DFT results

| compound | space group | case | functional | remark | ²⁵Mg isotropic hyperfine coupling constant [MHz] | axial component b of the ²⁵Mg hyperfine tensor (A∥ = A_iso + 2b) [MHz] |
|---|---|---|---|---|---|---|
| corundum (alumina) | - | (Mg_{Al} + Y_{Al}) complex, charge +2, spin 3/2, about C1 symmetry, nucleus: Mg with 5 O at 1.89 to 2.41 Å, part of the defect, 2.52 Å from the atom with the most spin | PBEsol on HSE06 geometries | the isotropic part lacks core polarization | 0.89 | -0.05 |
| h-boron nitride | P6₃/mmc, no. 194 | (Mg_{B} + V_{N}) complex, at the measured lattice, charge +1, spin 1/2, about Cs symmetry, nucleus: Mg with 3 N at 1.98 to 2.19 Å, part of the defect, 1.98 Å from the atom with the most spin | r²SCAN on HSE06 geometries | the isotropic part lacks core polarization | 8.45 | -0.84 |
| magnesium oxide (MgO) | Fm3̄m, no. 225 | (N_{O} + N_{O}) complex, charge +2, spin 1, about D2h symmetry, nucleus: Mg with 5 O at 2.03 to 2.11 Å and 1 N at 2.34 Å, 2.34 Å from the atom with the most spin, mean of 4 alike | hybrid DFT (HSE06) | the isotropic part lacks core polarization | -2.63 | -0.55 |
| wurtzite zinc oxide | P6₃mc, no. 186 | (Mg_{Zn} + Sn_{Zn}) complex, charge +1, spin 1/2, about Cs symmetry, nucleus: Mg with 4 O at 1.94 to 2.02 Å, part of the defect, 3.3 Å from the atom with the most spin | PBEsol on HSE06 geometries | probably depends on the cell's size; the isotropic part lacks core polarization | -2.39 | -0.05 |
| 4H-SiC | P63mc | Mg on Si's site next to vanadium (V, which isn't a vacancy) on Si's site, 4H polytype, charge 0, spin 1/2, on the hexagonal site of Si and the quasi-cubic site of Si, about C1 symmetry, nucleus: Mg with 4 C at 2.06 to 2.16 Å, part of the defect, 2.16 Å from the atom with the most spin | r²SCAN on HSE06 geometries | rough, as it's sensitive to the k-mesh; the isotropic part lacks core polarization | 5.41 | -3.13 |
| monoclinic hafnium oxide | P2₁/c, no. 14 | (Mg_{Hf} + W_{Hf}) complex, charge -2, spin 1, about C1 symmetry, nucleus: Mg with 6 O at 2.03 to 2.25 Å, part of the defect, 3.16 Å from the atom with the most spin | hybrid DFT (HSE06) | the isotropic part lacks core polarization | -0.93 | -0.14 |
| m-zirconia | - | (Mg_{Zr} + V_{O}) complex, charge +1, spin 1/2, on the O site with 3 Zr at a mean 2.09 Å, about C1 symmetry, nucleus: Mg with 6 O at 2.06 to 2.19 Å, part of the defect, 2.19 Å from the atom with the most spin | hybrid DFT (HSE06) | this charge is never the stable one; the isotropic part lacks core polarization | 2.42 | -0.34 |